Computed values

Calculations on trigonal InAlPAs(11-20) in P3m1, trigonal (d_slab = 6.1 Å) with HSE06@PBE yield a computed VBM–CBM gap of 1.49 eV. With AM05, we obtain for a slab cut parallel to the (100) plane of RhCo (film thickness ca. 8 Å, {0001} surface in the underlying hexagonal setting) a computed VBM–CBM gap of 0.00 eV.